Calculations on Al$_\text{In}$[0] in rhombohedral CdInAlO$_{4}$ in R3m, #160 (28 atoms per supercell) with DFT-PBE yield a theoretical largest energy gap near the Fermi level of 1.048 eV and a theoretical E$_{LUMO}$ − E$_{HOMO}$ of 1.048 eV.